Computed values

Calculations on the reaction Ru(CH2CHCH2)2* → Ru(CH2CHCH2)(CH2CCH2)* + H* on Ru(0001) with RPBE//rev-vdW-DF2 yield an activation barrier relative to the adsorbed reactant of 0.35 eV.
Calculations on the reaction Al(CH3CH(CH2)CH3)(iPr-amd)* → Al(CH3CH(CH2)CH3)* + iPr-amd* on Al-terminated NiAl(100) (iPr-amd: N,N'-diisopropylacetamidinate) with r2SCAN+rVV10//rev-vdW-DF2 (remark: the same calculation in rev-vdW-DF2 missed its lab check; DFT didn't follow the whole path) yield an activation barrier relative to the adsorbed reactant of 1.09 eV.
Calculations on the elementary step SiHCl3* → SiCl3* + H* on CoSi(100) (Co/Si termination, Si precoverage 13.7 nm⁻²) (slab cell with a surface area of 1.17 nm²) with RPBE//rev-vdW-DF2 (remark: the reactant is unbound in this method, so this means little) yield an activation barrier relative to the adsorbed reactant of 1.00 eV.
Calculations on the decomposition Al(CH3)3I* → Al(CH3)2I* + CH3* on θ-CuAl2(101) with Al/Cu termination with RPBE//rev-vdW-DF2 yield an activation barrier relative to the adsorbed reactant of 0.70 eV.
With r2SCAN+rVV10//rev-vdW-DF2, we obtain for the reaction SiH2I2* → SiHI2* + H* on Si-terminated tetragonal MoSi2(112) precovered with 2.4 (CH3)3CN per nm² (slab cell with a surface area of 1.65 nm²) (remark: the same calculation in rev-vdW-DF2 missed its lab check on clean surfaces' barriers; the barrier may be too low, as DFT didn't follow the whole path) an activation barrier relative to the adsorbed reactant of 0.60 eV, a reverse activation barrier from the separately adsorbed products of 1.86 eV and an ETS relative to the gas-phase reactant of 0.17 eV.
Calculations on H–N bond cleavage in NH* on Al-terminated D0₂₃-ZrAl3(110) with rev-vdW-DF2 (remark: this method missed its lab check) yield an activation barrier relative to the adsorbed reactant of 1.40 eV.
With RPBE//rev-vdW-DF2, we obtain for the reaction Si3H8* → SiH3SiH2SiH2* + H* on Si-terminated MnP-type RhSi(011) (axes b < a < c) precovered with 4.4 CH2CHCH2 per nm² (slab cell with a surface area of 1.58 nm²) (remark: the layer rearranges into a higher form than its reference, and a lower one may exist; the reactant is unbound in this method, so this means little) an activation barrier relative to the adsorbed reactant of 2.23 eV.
Calculations on CHCCCH* → 2 CHC* on Rh(100) with rev-vdW-DF2 (remark: this method missed its lab check) yield an activation barrier relative to the adsorbed reactant of 1.25 eV and an ETS relative to the gas-phase reactant of -3.78 eV.
With r2SCAN+rVV10//rev-vdW-DF2, we obtain for the surface reaction Al(CH3)3(a) → Al(CH3)2(a) + CH3(a) on Al-terminated RuAl(100) with F preadsorbed at 13.0 atoms nm⁻² (slab cell with a surface area of 1.07 nm²) (remark: the same calculation in rev-vdW-DF2 missed its lab check on clean surfaces' barriers; the surface itself rearranges; the layer rearranges into a higher form than its reference, and a lower one may exist; an earlier saddle may be higher) an activation barrier relative to the adsorbed reactant of 0.20 eV and a reverse activation barrier from the separately adsorbed products of 1.20 eV.
Calculations on Ni(cyclo[C(CHCH3)CHCHCHCH])* → Ni* + cyclo[C(CHCH3)CHCHCHCH]* on Al-terminated Ni2Al3(10-11) with r2SCAN+rVV10//rev-vdW-DF2 (remark: the same calculation in rev-vdW-DF2 missed its lab check; the surface itself rearranges) yield an activation barrier relative to the adsorbed reactant of 1.53 eV.
With RPBE//rev-vdW-DF2, we obtain for MoOF4* → MoOF3* + F* on Mo(110) already carrying 14.3 × 10¹⁴ Al adatoms/cm² (slab cell with a surface area of 1.12 nm²) (remark: an adsorbed state may be short-lived; it may split as it lands) an activation barrier relative to the adsorbed reactant of 0.11 eV.
Calculations on HfF3* → HfF2* + F* on Si-terminated HfSi(210) (b < c < a) with rev-vdW-DF2 (remark: this method missed its lab check) yield an activation barrier relative to the adsorbed reactant of 1.20 eV.
Calculations on the reaction Ni(CH2CHCH2)(Cp)* → Ni(CH2CHCH)(Cp)* + H* on Ni/Si-terminated NiSi(111) precovered with 1.9 (Cp) per nm² (slab cell with a surface area of 1.54 nm²) with r2SCAN+rVV10//rev-vdW-DF2 (remark: the same calculation in rev-vdW-DF2 missed its lab check on clean surfaces' barriers) yield an activation barrier relative to the adsorbed reactant of 0.83 eV and an ETS relative to the gas-phase reactant of -1.35 eV.
Calculations on *CH3CH2OH → *CH3CHOH + *H on CH2CHCH2*-precovered Ir(111), 2.9 CH2CHCH2* nm⁻² (slab cell with a surface area of 1.03 nm²) with optB88-vdW//rev-vdW-DF2 (remark: the same calculation in rev-vdW-DF2 missed its lab check on clean surfaces' barriers) yield an activation barrier relative to the adsorbed reactant of 1.02 eV and a reverse activation barrier from the separately adsorbed products of 1.10 eV.
With rev-vdW-DF2, we obtain for MoOCl4(ads) → MoCl4(ads) + O(ads) on Mo3Si(110) (Si termination, I precoverage 5.2 nm⁻²) (slab cell with a surface area of 1.35 nm²) (remark: this method missed its lab check on clean surfaces' barriers; the layer rearranges into a higher form than its reference, and a lower one may exist) an activation barrier relative to the adsorbed reactant of 1.26 eV and an ETS relative to the gas-phase reactant of -1.01 eV.
Calculations on SiCH2CHCH2* → CH2CHCH2* + Si* on the Co/Si-terminated CoSi2(110) surface with r2SCAN+rVV10//rev-vdW-DF2 (remark: the same calculation in rev-vdW-DF2 missed its lab check) yield an activation barrier relative to the adsorbed reactant of 1.05 eV.